Q: What does r²SCAN+U give for Sr₃CoRuO₆(110) surface (C2/c) (Sr termination above O, from the bulk band edges)?
A: The ionization potential (IP) is 2.7 eV.